orthorhombic Mn₅Ge (space group Cmmm); r2SCAN meta-GGA; mean atomic volume: 14 Å³/atom
Mg2InRuO6 (space group R3); r2SCAN meta-GGA; mean atomic volume: 11 Å³/atom
trigonal CoNi₂S₆ (space group P3̄); r2SCAN meta-GGA; mean atomic volume: 15 Å³/atom
monoclinic V₆SiC₃ (space group P2₁/m); r2SCAN meta-GGA; mean atomic volume: 11 Å³/atom
ScCuGe (space group F-43m); r2SCAN meta-GGA; mean atomic volume: 17 Å³/atom
trigonal Si₂CNF (space group P3m1); r2SCAN meta-GGA; mean atomic volume: 11 Å³/atom
triclinic MoSnHfTe₆ (space group P1); r2SCAN+rVV10; mean atomic volume: 30 Å³/atom
monoclinic MoMg₂O₅ (space group Cc); r2SCAN meta-GGA; mean atomic volume: 11 Å³/atom
orthorhombic CuSmO₃ (space group Pnma); r2SCAN+U; mean atomic volume: 12 Å³/atom
orthorhombic InRu₂Sb₅ (space group Pmn2₁); r2SCAN+rVV10; mean atomic volume: 23 Å³/atom
orthorhombic OsTc₅Re₃Ge (space group Pmn2₁); r2SCAN meta-GGA; mean atomic volume: 14 Å³/atom
monoclinic ScY₃O₆ (space group Pm); r2SCAN meta-GGA; mean atomic volume: 13 Å³/atom